Simulation summary

Compound, Case, Theory, Remark, Result
amorphous HfO2 surface model with OH at 6.7 nm⁻² and a bound Mo(CO)5 species produced from Mo(CO)6 with loss of CO, "reaction Mo(CO)5* + H2 → Mo(CO)4(H2)* + CO, 1.19 nm² slab cell, gas phase at 10 Pa", transition-state theory on HSE06-D3(BJ)//r2SCAN+rVV10, not checked against measurements; one patch of a glass that a learned potential made; the ligand could probably leave far faster unaided, Arrhenius activation energy referenced to the adsorbed state at 250 °C 1.16 eV; log10 of the rate constant from the adsorbed state in s⁻¹ at 250 °C 4.2; log10 of the back-reaction rate constant in s⁻¹ at 250 °C 11.1; lg of the reactive collision probability at the surface at 250 °C -9.0
0.50 ML O/Mo(110) in the (2×1) phase (3-fold hollow sites), "reaction HfCp(NMe2)3 → C11H22HfN3* + H* (by C-H scission, on the surface's metal atoms; HfCp(NMe2)3 = (cyclopentadienyl)tris(dimethylamido)hafnium), surface cell area 1.12 nm²", RPBE//r2SCAN+rVV10, not checked against measurements; other bonds change too, E(adsorbed products) − E(separated reactants) 1.51 eV
amorphous SiO2 surface with an OH density of 4.1 nm⁻², "reaction O-H* + HfCp(NMe2)3 → O-Hf(C5H5)(NMe2)2* + HNMe2 (HfCp(NMe2)3 = (cyclopentadienyl)tris(dimethylamido)hafnium) at a full inhibitor layer of octylphosphonic acid (bound by OctPO3H2 + OH* → PC8H18O3* + H2O; 4.1 per nm²), less one molecule per cell,, surface cell area 1.45 nm²", rev-vdW-DF2//r2SCAN+rVV10, not checked against measurements; one patch of a glass that a learned potential made; the reference layer relaxed to a lower form; the slab has a lower form, "E(adsorbed products) − E(separated reactants) 0.79 eV; reaction energy including product desorption, relative to the separated reactants 0.10 eV"
clean (0001) surface of ruthenium, "triisobutylaluminium adsorbed on a full inhibitor layer of butanethiol (bound by BuSH → C4H9S* + ½ H2; 5.7 per nm²), less one molecule per cell,, surface cell area 1.57 nm²", optB88-vdW//r2SCAN+rVV10, not checked against measurements, molecular adsorption energy (negative if bound) -1.16 eV
clean (100) surface of copper, "full inhibitor layer of butanethiol (bound by BuSH → C4H9S* + ½ H2), 1.01 nm² supercell, coverage of 5.9 molecules/nm²", r2SCAN+rVV10, this method missed its lab check on layers' densities and losses, average reaction energy per molecule -1.80 eV
O-terminated TiN(111) with 1 ML O on the sites of the next N layer and H on 1/3 of the O atoms, "reaction O-H* + Hf(MeCp)2Me2 → O-Hf(MeCp)2Me* + CH4 (Hf(MeCp)2Me2 = dimethylbis(methylcyclopentadienyl)hafnium), 1.62 nm² slab cell, gas phase at 10 Pa", transition-state theory on rev-vdW-DF2//r2SCAN+rVV10, this method missed its lab check on sticking probabilities; a higher saddle may lie on the way, "log10(r_net / s⁻¹) per site at 150 °C, competing reactions neglected 1.4; log10(r_net / s⁻¹) per site at 250 °C, competing reactions neglected 0.9; log10(r_net / s⁻¹) per site at 350 °C, competing reactions neglected 0.5; log10(r_net / s⁻¹) per site at 450 °C, competing reactions neglected 0.3"
"amorphous WO3 with 4.1 OH per nm² (a model of tungsten's native oxide), carrying the product of O-H* + Ru(tmm)(CO)3 → O-Ru(CO)3(tmm·H)*", "reaction Ru(CO)3(tmm·H)* + H2 → Ru(CO)2(tmm·H)(H2)* + CO, surface cell area 1.46 nm²", r2SCAN+rVV10, one patch of a glass that a learned potential made, "d_Ru-H (new bond, product state) 2.01 Å"
clean (110) surface of tungsten, "bis(ethylcyclopentadienyl)ruthenium adsorbed on a full inhibitor layer of aniline (bound by aniline → C6H6N* + ½ H2; 2.7 per nm²), less one molecule per cell,, surface cell area 1.48 nm²", r2SCAN+rVV10, -, minimum interatomic distance between Ru of the adsorbed molecule and H of the inhibitor layer 2.93 Å; precursor Ru height relative to the top of the undisturbed layer (highest heavy atom) 2.8 Å; Bader charge of the adsorbate -0.04 e